monoclinic Cu₂HfTe₂Se (C2/m), point defect Mg_{Cu}, Wyckoff 4i, x = 0.05, y = 0, z = 0.16, growth conditions giving the defect its lowest formation energy by r²SCAN with HSE06 band edges -> E_form at the VBM (q = +1) 0.83 eV, E_form at the VBM (q = 0) 1.65 eV